Calculated properties

When Nd2O2S(0001) with a Ti(0001) overlayer is calculated with r2SCAN+rVV10 with HSE06 band edges (remark: this method failed a lab check: a barrier's change between two metals on one substrate; 4f levels left out), the n-type SBH is 0.666 eV and the p-type SBH is 3.23 eV.
We ran r2SCAN with HSE06 band edges on a TiAl contact to Si(111) (remark: this method failed a lab check: a barrier's change between two nitrides or other such compounds on Si or Ge) and found that its n-type SBH is 0.622 eV and its p-type SBH is 0.497 eV.
When BaWO4(001) with a Pd(100) overlayer is calculated with r2SCAN+rVV10 with HSE06 band edges (remark: this method failed a lab check: a barrier's change between two metals on one substrate), the n-type SBH is 2.31 eV and the p-type SBH is 3.91 eV.
When Cmcm ScGe2(010) on Fm-3m CeO2(110) is calculated with r2SCAN+rVV10 with HSE06 band edges (remark: this method failed a lab check: a barrier's change between two metals on one substrate), the n-type SBH is 0.717 eV and the p-type SBH is 2.76 eV.
We ran r2SCAN with hybrid band edges on the 4H-SiC/Nb0.6Al0.4O2.1 interface (remark: a learned potential made the glass; this method failed a lab check: barrier for electrons) and found that its conduction band offset (Nb0.6Al0.4O2.1 minus 4H-SiC) is -0.0540 eV.
When TiO2(100) [P4_2/mnm] with a Cu(110) overlayer is calculated with r2SCAN+rVV10 with HSE06 band edges (remark: this method failed a lab check: a barrier's change between two metals on one substrate), the n-type SBH is 0.463 eV and the p-type SBH is 2.91 eV.
We ran r2SCAN+rVV10 with HSE06 band edges on cubic GeTe(110) with an YRh2(110) overlayer (remark: this method failed a lab check: a barrier's change between two metals on one substrate) and found that its n-type SBH is 0.355 eV and its p-type SBH is -0.0737 eV.
We ran r2SCAN+rVV10 with HSE06 band edges on Sr2Ta2O7(010) with a Pt(100) overlayer, fit 2 (remark: this method failed a lab check: a barrier's change between two metals on one substrate) and found that its n-type SBH is 1.16 eV and its p-type SBH is 3.20 eV.
When Ba3GeO(010) with an Al(111) overlayer is calculated with r2SCAN+rVV10 with HSE06 band edges (remark: this method failed a lab check: a barrier's change between two metals on one substrate), the n-type SBH is 0.565 eV and the p-type SBH is 0.0149 eV.
We ran r2SCAN+rVV10 with HSE06 band edges on Ge(111) with a NiAl(111) overlayer, fit 2 (remark: this method failed a lab check: a barrier's change between two metals on one substrate) and found that its n-type SBH is 0.0793 eV and its p-type SBH is 0.592 eV.
We ran r2SCAN+rVV10 with HSE06 band edges on Sr4P2O(001) with a Ta(110) overlayer, fit 3 (remark: this method failed a lab check: a barrier's change between two metals on one substrate) and found that its n-type SBH is -0.152 eV and its p-type SBH is 2.06 eV.
When tetragonal BaTiO3(110) with an YGe(001) overlayer, fit 4 is calculated with r2SCAN+rVV10 with HSE06 band edges (remark: this method failed a lab check: a barrier's change between two metals on one substrate), the n-type SBH is 0.0166 eV and the p-type SBH is 3.27 eV.
When the Pt(001)/tetragonal zirconia-structured ZrO2(001) interface is calculated with r2SCAN+rVV10 with HSE06 band edges, the n-type SBH is 2.00 eV.
We ran r2SCAN+rVV10 with HSE06 band edges on Pm-3n Nb3Te(100) on Pnma GeSe(001) (remark: this method failed a lab check: a barrier's change between two metals on one substrate) and found that its n-type SBH is 0.774 eV and its p-type SBH is 0.558 eV.
When Pr2O2S(0001) with a MoSi2(110) overlayer is calculated with r2SCAN+rVV10 with HSE06 band edges (remark: this method failed a lab check: a barrier's change between two metals on one substrate; 4f levels left out), the n-type SBH is 1.11 eV and the p-type SBH is 2.77 eV.
We ran r2SCAN with HSE06 band edges on a Tb contact to ZnTe(001) (remark: this method failed a lab check: a barrier's change between two contacts on one III–V crystal; this method failed a lab check: a barrier's change between two nitrides or other such compounds on Si or Ge; 4f levels left out) and found that its n-type SBH is 0.866 eV and its p-type SBH is 1.09 eV.